Calculated properties

PBEsol+DMFT gives MoBa2O4 [I4/mmm] a maximum dynamically screened moment of a d shell in the paramagnetic state of 1.013 μ_B and a maximum short-time (τ = 0) d-shell moment of 1.911 μ_B.